{"compound": "low-cristobalite SiO2 (101) facet terminated by single silanols at 4.9/nm²", "system": "O atom (in C4H13N2O3Si; bonded to O and C) of the adsorbed product of the step O-SiH(NMe2)2* + O3 → O-SiH(NMe2)(NMeCH2-OOOH)* (earlier: SiH(NMe2)3 binds at O-H and loses NMe2 as HNMe2), surface coverage 0.61 nm⁻²", "method": "r²SCAN ΔSCF on r²SCAN+rVV10 geometries", "remark": "not checked against measurements; the product may have lower forms", "initial-state O 1s CLS vs O bonded to O in O3(g) [eV]": -1.07}